Computed values

HSEsol predicts that a (100) film of MgSiO3 (about 12 Å thick (on the ordered crystal's own axes), with S for the outermost O) has a calculated band gap of 3.7 eV.